{"compound": "OH-terminated 4H-SiC(0001), one OH per outermost Si atom", "system": "ordered monolayer of the silanetriol C6H3F5O3Si (O-H* + R-Si(OH)3 → O-Si(OH)2R* + H2O, R = pentafluorophenyl), 4.07 molecules per nm², 2 per cell", "method": "optB88-vdW on rev-vdW-DF2 geometries", "remark": "this kind of calculation missed its lab check; on the hexagonally stacked one of this polytype's two terraces; such changes were mostly too negative; the silanes aren't cross-linked; the uncoated slab has two close forms, which differ in work function", "coating-induced work function change Δφ from the vacuum level shift under flat-band conditions [eV]": 0.53}
{"compound": "Ge(111), with one H on each top Ge atom", "system": "ordered monolayer of the alkene C20H40 (Ge-H* + R-CH=CH2 → Ge-CH2CH2R*, R = octadecyl), 4.81 molecules per nm², 2 per cell", "method": "r2SCAN+rVV10 on rev-vdW-DF2 geometries", "remark": "this kind of calculation missed its lab check; such changes were mostly too negative", "coating-induced work function change Δφ from the vacuum level shift under flat-band conditions [eV]": -0.90}
{"compound": "unmodified GaN (10-10) surface", "system": "ordered monolayer of the amine C8H19N (R-NH2 → RNH2*, R = octyl), 2.43 molecules per nm², 2 per cell", "method": "optB88-vdW on rev-vdW-DF2 geometries", "remark": "this kind of calculation missed its lab check; such changes were mostly too negative; protons moved, so the layer isn't quite the equation's product", "coating-induced work function change Δφ from the vacuum level shift under flat-band conditions [eV]": -0.87}
{"compound": "unmodified MgO (100) surface", "system": "ordered monolayer of the thiol C6H6S (R-SH → RS* + H*, R = phenyl, H* on a surface anion), 3.79 molecules per nm², 2 per cell", "method": "r2SCAN+rVV10 on rev-vdW-DF2 geometries", "remark": "this kind of calculation missed its lab check; such changes were mostly too negative; protons moved, so the layer isn't quite the equation's product", "coating-induced work function change Δφ from the vacuum level shift under flat-band conditions [eV]": 0.78}
{"compound": "unmodified NiAl (110) surface", "system": "ordered monolayer of the phosphonic acid C10H6F17O3P (R-PO(OH)2 → RPO3H* + ½ H2, R = 1H,1H,2H,2H-perfluorodecyl), 2.47 molecules per nm², 2 per cell", "method": "optB88-vdW on rev-vdW-DF2 geometries", "remark": "this kind of calculation missed its lab check; such changes were mostly too negative; noisy by about 0.05 eV", "overlayer-induced change in work function ΔW [eV]": -0.25}
{"compound": "Ta(110) (clean surface)", "system": "ordered monolayer of the amine C12H27N (R-NH2 → RNH2*, R = dodecyl), 5.21 molecules per nm², 2 per cell", "method": "BEEF-vdW on rev-vdW-DF2 geometries", "remark": "this kind of calculation missed its lab check; such changes were mostly too negative", "overlayer-induced change in work function ΔW [eV]": -3.04}
{"compound": "Re(0001) (clean surface)", "system": "ordered monolayer of the carboxylic acid C11H5F17O2 (R-COOH → RCOO* + ½ H2, R = 1H,1H,2H,2H-perfluorodecyl), 3.81 molecules per nm², 1 per cell", "method": "rev-vdW-DF2", "remark": "this kind of calculation missed its lab check; such changes were mostly too negative", "overlayer-induced change in work function ΔW [eV]": 0.28}
{"compound": "Rh(111) (clean surface)", "system": "ordered monolayer of the amine C8H19N (R-NH2 → RNH2*, R = octyl), 4.02 molecules per nm², 1 per cell", "method": "optB88-vdW on rev-vdW-DF2 geometries", "remark": "this kind of calculation missed its lab check; such changes were mostly too negative; noisy by about 0.05 eV", "overlayer-induced change in work function ΔW [eV]": -2.88}
{"compound": "Ag(111) (clean surface)", "system": "ordered monolayer of the carboxylic acid C13H23F3O2 (R-COOH → RCOO* + ½ H2, R = 12,12,12-trifluorododecyl), 3.97 molecules per nm², 2 per cell", "method": "rev-vdW-DF2", "remark": "this kind of calculation missed its lab check; such changes were mostly too negative", "overlayer-induced change in work function ΔW [eV]": 1.03}
{"compound": "unmodified AlN (10-10) surface", "system": "ordered monolayer of the amine C10H6F17N (R-NH2 → RNH2*, R = 1H,1H,2H,2H-perfluorodecyl), 3.24 molecules per nm², 1 per cell", "method": "r2SCAN+rVV10 on rev-vdW-DF2 geometries", "remark": "this kind of calculation missed its lab check; such changes were mostly too negative; protons moved, so the layer isn't quite the equation's product", "coating-induced work function change Δφ from the vacuum level shift under flat-band conditions [eV]": 0.26}
{"compound": "bare Al(111)", "system": "ordered monolayer of the carboxylic acid C3H6O2 (R-COOH → RCOO* + ½ H2, R = ethyl), 4.84 molecules per nm², 1 per cell", "method": "BEEF-vdW on rev-vdW-DF2 geometries", "remark": "this kind of calculation missed its lab check; such changes were mostly too negative; a thicker slab binds a little more weakly", "overlayer-induced change in work function ΔW [eV]": -1.66}
{"compound": "unmodified TiN (100) surface", "system": "ordered monolayer of the carboxylic acid C7H5F9O2 (R-COOH → RCOO* + ½ H2, R = 1H,1H,2H,2H-perfluorohexyl), 3.74 molecules per nm², 2 per cell", "method": "BEEF-vdW on rev-vdW-DF2 geometries", "remark": "this kind of calculation missed its lab check; such changes were mostly too negative", "overlayer-induced change in work function ΔW [eV]": 2.32}